Task: estimate the RPBE on r2SCAN geometries result for substitutional germanium on an titanium site in a-Ru50Ti50 (mean over sites) (remark: the same calculation in r2SCAN missed its lab check; a learned potential made the glass; only 1 site gave a value; sites were chosen for an easy hop of the host's atom).
Answer: vacancy-mechanism activation energy referenced to Ti self-diffusion, ΔE_m − E_b with E_b positive for attraction -0.31 eV

Task: estimate the DFT-HSE06 result for a substitutional Mg impurity at the Si site paired with a Si-on-N antisite in beta-Si3N4 (on the N site with 3 Si neighbours at a mean 1.74 Å, net spin 1 μB at charge -2 and 0 μB at charge -3) (remark: the pair isn't bound at some charges; such energies were too low in their lab check).
Answer: vertical luminescence energy for conduction-band electron capture, initial defect charge -2 0.39 eV, vertical photoionisation energy for electron release from charge state -3 2.64 eV, vertical PL energy, valence band hole captured by the defect at q = -3 3.13 eV and vertical optical ionization energy, hole to the valence band, initial charge state -2 5.38 eV

Q: What does ωB97M-V//r2SCAN+rVV10 give for the reaction Al* + NH3(g) → Al(NH3)* at a top Al atom (originally bonded to 6 F) on α-AlF3(01-12) at its sixfold-coordinated site (1.92 nm² cell) (remark: not checked against measurements; a state may be metastable)?
A: The reaction energy of ligand uptake is -1.81 eV.

Task: estimate the DFT-r2SCAN result for an O atom (bonded to 2 In and 1 Ga; 2.88 Å from the defect) at an O vacancy holding one H (charge +1; as H on metal; the missing O was bonded to 3 In and 1 Zn; nearest metals In at 2.2 Å, In at 2.3 Å, Zn at 2.5 Å, In at 2.6 Å and Ga at 3.3 Å) in a-In–Ga–Zn–O with cation ratio In:Ga:Zn = 4:1:1 (remark: not checked against measurements; a learned potential made the glass; without the cell's charged background, about 0.2 eV higher per unit of positive charge; with the core hole its sign may differ).
Answer: initial-state oxygen 1s core-electron binding energy minus its mean value in the film without defects -0.39 eV and O 1s binding energy shift in the initial-state approximation, relative to the same atom without the defect 0.17 eV